| formula | symmetry | system | functional | result |
|---|---|---|---|---|
| Ge$_2$TeSe$_6$ | No. 162 | - | rev-vdW-DF2 | minimum optical phonon frequency ω$_{min}$ at the Γ point (imaginary modes negative) 51.84 1/cm |
| Y4P3Bi | Pm-3m | - | MS2 | mean atomic volume 24.8 Å3/atom |
| SnKAs | No. 186 | -2% biaxial strain parallel to (10$\bar{1}$0) | GGA-PBEsol | hole effective mass m$_h$* harmonically averaged over directions 0.299 m_0; energy relative to the unstrained structure 4.425 meV per atom; average of the two in-plane principal stresses (tension taken as positive) -1.162 GPa |
| BaSrMnSbO6 | F-43m | - | DFT-LDA | magnetic moment per atom 0.40 μ_B/atom |